r2SCAN molecular dynamics gives the recoil ejection of F from the surface of clean Si(100)-p(2×2) (buckled dimers) + 0.8 HF/nm² (PKA: outermost F with 1 F–Si bond to the surface, E$_{PKA}$ = 6.822 eV, direction: outward normal, cell: 1.18 nm², temperature: 0 K, one trajectory) an upward displacement of the F atom at 6.76 fs of 0.53 Å, an upward displacement of the F atom at 14.83 fs of 1.06 Å, an upward displacement of the F atom at 23.83 fs of 1.54 Å, an upward displacement of the F atom at 35.83 fs of 2.04 Å and an upward displacement of the F atom at 49.33 fs of 2.51 Å.